Compound; System; Functional; Remark; Result
In-Ga-Zn oxide (amorphous, 2:3:1 metal atomic ratio); "O atom (bonded to 2 Ga and 1 Zn; 3.11 Å from the defect) at interstitial H (charge +1; as a hydroxyl; nearest metals Ga at 2.4 Å, In at 2.5 Å, Ga at 2.5 Å, Ga at 2.8 Å and Ga at 3.0 Å)"; r²SCAN; "not checked against measurements; a learned potential made the glass; includes a lasting rearrangement of the glass; without the cell's charged background, about 0.2 eV higher per unit of positive charge; with the core hole its sign may differ"; "O 1s binding energy shift in the initial-state approximation, relative to the O mean in the pristine film -0.05 eV; O 1s binding energy shift in the initial-state approximation, relative to the same atom without the defect -0.01 eV"
a perfect crystal of hcp Ru; pulled normal to (20-21) at 0 K with the lateral lattice held and no shear, in its smallest cell, which allows no slip, tension positive; PBEsol; -; σ_n at ε = 30% 44.5 GPa